Formula & Case & Functional & Remark & Result \\
\hline
interstitial hydrogen near the 4H-SiC(0001)/Al₂O₃ interface & 5.2 Å into the 4H-SiC from interface 1, the Si face, (0001), of 4H-SiC against Al2O3, bonded to 1 C + 1 Si at charge +1, bonded to 4 Si at charge -1 & HISS & one site in one model; a metastable level in HSE06; the same calculation in HSE06 missed its lab check & transition level above valence band of 4H-SiC (+1/0) 2.92 eV; transition level above valence band of 4H-SiC (0/-1) 1.39 eV \\
a C vacancy near the interface of SiO2 on 4H-SiC(11-20) & 0.8 Å into the 4H-SiC from interface 2, at a site bonded to 1 O + 3 Si & TASK & one site in one model; one charge is only metastable; the defect moves or rebonds away from this site; includes a wider rearrangement of the stack; the same calculation in HSE06 missed its lab check & transition level above valence band of 4H-SiC (0/-1) 3.62 eV \\